Computed values

Calculations on the (010) surface of Cu2HgGeSTe3 [Cm] (film 4.2 angstroms in thickness) with hybrid DFT (HSE06) yield a calculated smallest direct gap of 1.819 eV.